| crystal | symmetry | system | method | perpendicular strain ε⊥ along the (0001) normal [%] |
|---|---|---|---|---|
| Ge3Sn2 | No. 166 | under biaxial strain of +1.6% in the (0001) plane | DFT (PBE) | -0.676 |
| Cd2O6SnTi | No. 146 | under biaxial strain of +2% in the (0001) plane | DFT (r2SCAN) | -2.030 |